Simulation summary

Cd₂In₂O₅ (cadmium indium oxide) in P-3m1 by RPBE+D3 → theoretical band gap Eg 0.5 eV